Simulation summary

## the reaction Rh(cyclo[CCH2CH2CHCHCH2CH2CH])(acac)* → Rh(acac)* + cyclo[CCH2CH2CHCHCH2CH2CH]* on Rh(100), acac: acetylacetonate
harmonic transition-state theory on r2SCAN+rVV10//rev-vdW-DF2 results
remark: the same calculation in rev-vdW-DF2 missed its lab check on barriers; a much lower path may exist; DFT didn't follow the whole path
log10 of the forward rate constant in s⁻¹ at 200 °C: -0.7
log10 of the forward rate constant in s⁻¹ at 300 °C: 1.9
log10 of the forward rate constant in s⁻¹ at 400 °C: 3.7
log10 of the site-normalized backward rate constant in s⁻¹ at unit coverages, 300 °C: 2.6